Calculated properties

PBEsol run on otherwise hydrogen-terminated Si(110) surface, band of the Si-H stretch of SiH bonded to Ge and two Si (one mode per cell) at the reacting site before the step Cl* + H* → HCl(g) (at two bonded surface atoms (Si-Cl and Ge-H)), A_cell = 1.3 nm² finished: wave number (harmonic) = 2093 cm⁻¹
PBEsol run on amorphous SiO2 surface with 4.1 OH groups per nm², band of the bend of OH bonded to Si (mixed with the Si-O stretch of OH bonded to Si; motion of the slab's own bonds; one mode per cell) at the reacting site after the step O-H* + Si(nPr)Cl3 → O-Si(nPr)Cl2* + HCl, A_cell = 1.5 nm² (remark: such values missed their lab check in r2SCAN+rVV10; one small patch, and a learned potential made the glass; the product may have lower forms) finished: wave number (harmonic) = 951 cm⁻¹